With ωB97X-D3(BJ), we obtain for the gas-phase reaction WF6 + Si(OOH)(OSiH3)3 → W(OOSi(OSiH3)3)F5 + HF (second reactant: a molecular model of a hydroperoxide; surface modeled: silica) a reaction entropy at 298 K and 1 bar of -27.0 J/(mol K) and a zero-point contribution to the reaction enthalpy of -7.9 kJ/mol. Calculations on the gas-phase reaction Mo(MeCp)(CO)(NO) + Si(OH)(NH2)3 → MoH(OSi(NH2)3)(MeCp)(CO)(NO) (second reactant: a molecular model of a silanol on nitride; surface modeled: silicon nitride) with ωB97X-D3(BJ) yield a reaction entropy at 298 K and 1 bar of -198.2 J/(mol K) and a zero-point contribution to the reaction enthalpy of -2.0 kJ/mol. Calculations on the vapor-phase ligand metathesis of NbCl5 with Al(CH3)3 giving Nb(CH3)Cl4 and Al(CH3)2Cl with ωB97X-D3(BJ) yield a reaction entropy at 298 K and 1 bar of 17.5 J/(mol K) and a zero-point contribution to the reaction enthalpy of 2.8 kJ/mol. With ωB97X-D3(BJ), we obtain for the formation of TiCl3 and HCl from TiCl4 and a free H atom via gas-phase abstraction a reaction entropy at 298 K and 1 bar of 55.4 J/(mol K) and a zero-point contribution to the reaction enthalpy of 12.3 kJ/mol. With ωB97X-D3(BJ), we obtain for the vapor-phase ligand metathesis of ScCl3 with AlH(CH3)2 giving ScHCl2 and Al(CH3)2Cl a reaction entropy at 298 K and 1 bar of 11.2 J/(mol K) and a zero-point contribution to the reaction enthalpy of -2.1 kJ/mol. Calculations on the gas-phase reaction WF6 + HOSiH2OSiH2OH → W(OSiH2OSiH2OH)F5 + HF (second reactant: a molecular model of a pair of neighbouring silanols; surface modeled: silica) with ωB97X-D3(BJ) yield a reaction entropy at 298 K and 1 bar of -15.3 J/(mol K) and a zero-point contribution to the reaction enthalpy of -5.4 kJ/mol. Calculations on the gas-phase addition MoO2Br2 + CH3OH → MoO(CH3O)(OH)Br2 with ωB97X-D3(BJ) yield a reaction entropy at 298 K and 1 bar of -164.5 J/(mol K) and a zero-point contribution to the reaction enthalpy of 3.9 kJ/mol. Calculations on the gas-phase silylation reaction InCl3 + SiHCl3 → In(SiCl3)Cl2 + HCl with ωB97X-D3(BJ) yield a reaction entropy at 298 K and 1 bar of -6.1 J/(mol K) and a zero-point contribution to the reaction enthalpy of -6.3 kJ/mol. With ωB97X-D3(BJ), we obtain for the vapor-phase ligand metathesis of RuF5 with SiH2Cl2 giving RuClF4 and SiH2ClF a reaction entropy at 298 K and 1 bar of 2.3 J/(mol K) and a zero-point contribution to the reaction enthalpy of 0.7 kJ/mol. With ωB97X-D3(BJ), we obtain for the gas-phase silylation reaction MoF5 + SiH4 → Mo(SiH3)F4 + HF a reaction entropy at 298 K and 1 bar of 13.5 J/(mol K) and a zero-point contribution to the reaction enthalpy of 1.5 kJ/mol. Calculations on the gas-phase reaction Mo(CO)5 + HOSiH2OSiH2OH → MoH(OSiH2OSiH2OH)(CO)5 (second reactant: a molecular model of a pair of neighbouring silanols; surface modeled: silica) with ωB97X-D3(BJ) (remark: the product's new H bridges the metal and a ligand's carbon) yield a reaction entropy at 298 K and 1 bar of -182.1 J/(mol K) and a zero-point contribution to the reaction enthalpy of -3.4 kJ/mol. Calculations on the gas-phase reaction Ru(chd)(CO)2 + Si(OH)(OSiH3)3 → RuH(OSi(OSiH3)3)(chd)(CO)2 (second reactant: a molecular model of a lone silanol; surface modeled: silica; chd: 1,3-cyclohexadiene) with ωB97X-D3(BJ) (remark: the path may end in a higher isomer of the product) yield a reaction entropy at 298 K and 1 bar of -224.9 J/(mol K) and a zero-point contribution to the reaction enthalpy of 1.2 kJ/mol. With ωB97X-D3(BJ), we obtain for the gas-phase reaction HfI4 + Si(OSiH3)3 → HfI3 + SiI(OSiH3)3 (second reactant: a molecular model of an E′ centre, which is a threefold Si with an unpaired electron; surface modeled: silica) a reaction entropy at 298 K and 1 bar of -3.4 J/(mol K) and a zero-point contribution to the reaction enthalpy of 4.0 kJ/mol. With ωB97X-D3(BJ), we obtain for the gas-phase reaction Hf(CH3)2Cp2 + Si(OH)(NH2)3 → Hf(OSi(NH2)3)(CH3)2Cp + CpH (second reactant: a molecular model of a silanol on nitride; surface modeled: silicon nitride) a reaction entropy at 298 K and 1 bar of 20.3 J/(mol K) and a zero-point contribution to the reaction enthalpy of -8.4 kJ/mol. Calculations on the vapor-phase ligand metathesis of AlH(CH3)2 with AlCl3 giving AlH(CH3)Cl and Al(CH3)Cl2 with ωB97X-D3(BJ) yield a reaction entropy at 298 K and 1 bar of 14.1 J/(mol K) and a zero-point contribution to the reaction enthalpy of 1.7 kJ/mol. Calculations on the gas-phase reaction CH3CH2OH + cyclo[CH2SiH2CH2SiH2] → CH3CH2OSiH2CH2SiH2CH3 (second reactant: a molecular model of a carbosilane ring of two Si; surface modeled: a low-k organosilicate) with ωB97X-D3(BJ) yield a reaction entropy at 298 K and 1 bar of -137.6 J/(mol K) and a zero-point contribution to the reaction enthalpy of 6.2 kJ/mol. Calculations on the vapor-phase ligand metathesis of HfCl4 with SiH2I2 giving HfCl3I and SiH2ClI with ωB97X-D3(BJ) yield a reaction entropy at 298 K and 1 bar of 14.5 J/(mol K) and a zero-point contribution to the reaction enthalpy of 0.8 kJ/mol. With ωB97X-D3(BJ), we obtain for the abstraction reaction SnCl4 + SiH3 → SnCl3 + SiH3Cl in the gas phase a reaction entropy at 298 K and 1 bar of 18.1 J/(mol K) and a zero-point contribution to the reaction enthalpy of 8.8 kJ/mol. With ωB97X-D3(BJ), we obtain for the abstraction reaction MoO2Br2 + SiH3 → MoO2Br + SiH3Br in the gas phase a reaction entropy at 298 K and 1 bar of 19.3 J/(mol K) and a zero-point contribution to the reaction enthalpy of 7.1 kJ/mol. Calculations on the gas-phase silylation Ru(dmpd)2 + SiH4 → Ru(SiH3)(dmpd) + Hdmpd (Hdmpd: 2,4-dimethyl-1,3-pentadiene, dmpd: 2,4-dimethylpentadienyl) with ωB97X-D3(BJ) yield a reaction entropy at 298 K and 1 bar of 106.1 J/(mol K) and a zero-point contribution to the reaction enthalpy of -0.7 kJ/mol. Calculations on the gas-phase protolysis Al(CH3)2Cl + HI → Al(CH3)ClI + CH4 with ωB97X-D3(BJ) yield a reaction entropy at 298 K and 1 bar of -2.1 J/(mol K) and a zero-point contribution to the reaction enthalpy of 13.1 kJ/mol. Calculations on the oxidative addition reaction Ni(PF3)3 + SiH2Cl2 → NiH(SiHCl2)(PF3)3 in the gas phase with ωB97X-D3(BJ) (remark: the bond is only partly broken in the product) yield a reaction entropy at 298 K and 1 bar of -175.6 J/(mol K) and a zero-point contribution to the reaction enthalpy of 5.2 kJ/mol. With ωB97X-D3(BJ), we obtain for the gas-phase oxidative addition RhCl(CO) + SiH2Cl2 → RhH(SiHCl2)Cl(CO) a reaction entropy at 298 K and 1 bar of -160.0 J/(mol K) and a zero-point contribution to the reaction enthalpy of 5.1 kJ/mol. With ωB97X-D3(BJ), we obtain for the gas-phase oxidative addition Ir(acac)(cod) + HI → IrH(acac)(cod)I (acac: acetylacetonate, cod: 1,5-cyclooctadiene) a reaction entropy at 298 K and 1 bar of -155.7 J/(mol K) and a zero-point contribution to the reaction enthalpy of 16.6 kJ/mol. Calculations on the gas-phase reaction MoCp2 + HOSiH2OSiH2OH → MoH(OSiH2OSiH2OH)Cp2 (second reactant: a molecular model of a pair of neighbouring silanols; surface modeled: silica) with ωB97X-D3(BJ) yield a reaction entropy at 298 K and 1 bar of -225.8 J/(mol K) and a zero-point contribution to the reaction enthalpy of 10.8 kJ/mol. With ωB97X-D3(BJ), we obtain for the gas-phase reaction MoO2Br2 + SiH(OSiH3)3 → MoH(O)2Br + SiBr(OSiH3)3 (second reactant: a molecular model of a hydride; surface modeled: silica) a reaction entropy at 298 K and 1 bar of 19.0 J/(mol K) and a zero-point contribution to the reaction enthalpy of -4.4 kJ/mol. With ωB97X-D3(BJ), we obtain for the gas-phase protolysis Ru(EtCp)(dmpd) + HCOOH → Ru(EtCp)(HCOO) + Hdmpd (Hdmpd: 2,4-dimethyl-1,3-pentadiene, dmpd: 2,4-dimethylpentadienyl) a reaction entropy at 298 K and 1 bar of 65.1 J/(mol K) and a zero-point contribution to the reaction enthalpy of -7.0 kJ/mol. Calculations on the gas-phase reaction CoCp(CO)2 + Si(OH)(NH2)3 → Co(OSi(NH2)3)(CO)2 + CpH (second reactant: a molecular model of a silanol on nitride; surface modeled: silicon nitride) with ωB97X-D3(BJ) (remark: the new group bends back onto the metal, which a surface may not allow; a ground state's spin is unsure) yield a reaction entropy at 298 K and 1 bar of 16.6 J/(mol K) and a zero-point contribution to the reaction enthalpy of -7.2 kJ/mol. Calculations on the abstraction reaction WF6 + CH3 → WF5 + CH3F in the gas phase with ωB97X-D3(BJ) yield a reaction entropy at 298 K and 1 bar of 49.4 J/(mol K) and a zero-point contribution to the reaction enthalpy of 15.2 kJ/mol. With ωB97X-D3(BJ), we obtain for the gas-phase reaction CH3CH2SH + Si(OCH3)(OSiH3)3 → Si(OH)(OSiH3)3 + CH3CH2SCH3 (second reactant: a molecular model of a methoxy group; surface modeled: silica) a reaction entropy at 298 K and 1 bar of -0.1 J/(mol K) and a zero-point contribution to the reaction enthalpy of 2.5 kJ/mol. With ωB97X-D3(BJ), we obtain for the gas-phase oxidative addition CuI + NH3 → CuH(NH2)I (remark: a species has a lower, rearranged form; a species is a high-lying triplet, not what would really form) a reaction entropy at 298 K and 1 bar of -106.5 J/(mol K) and a zero-point contribution to the reaction enthalpy of -11.0 kJ/mol. Calculations on the gas-phase abstraction NbCl5 + CH3 → NbCl4 + CH3Cl with ωB97X-D3(BJ) yield a reaction entropy at 298 K and 1 bar of 24.2 J/(mol K) and a zero-point contribution to the reaction enthalpy of 17.0 kJ/mol.